Calculated properties

HSE06 run on Ge2Si3 [I-4m2], neutral Si interstitial, 30-atom cell finished: theoretical energy gap between occupied and unoccupied states = 0.138 eV
HSE06 run on O₄S₃Y₄ [Amm2, No. 38], arsenic replacing oxygen (site 2 of 3), 1 in every 12 substituted finished: theoretical energy gap between occupied and unoccupied states = 0.716 eV, total spin moment ms of the cell = 1 Bohr magnetons, largest atomic spin magnetic moment = 0.468 Bohr magnetons
CAM-B3LYP run on CaAl2O4 [P21/m], Pt substituting for Al (site 2 of 2), 6.25% Pt finished: theoretical energy gap between occupied and unoccupied states = 6.013 eV, total spin moment ms of the cell = 1 Bohr magnetons, largest atomic spin magnetic moment = 0.631 Bohr magnetons
PBEsol run on Ca₂MnN₄W [Pmn2₁, No. 31], neutral vacancy on the nitrogen sublattice (site 2 of 3), simulation box of 32 atoms finished: theoretical energy gap between occupied and unoccupied states = 0.000 eV, theoretical widest gap in the density of states around EF = 0.520 eV